First-principles data

Q: What does r²SCAN give for a boron–hydrogen defect pair (B_Si–H_i) in silicon (q = 0, C3v)?
A: The bond length r(H–B) at the defect centre (64-site cell, one-point Brillouin-zone sampling) is 1.338 Å and the net integrated spin magnetization is 0 μB.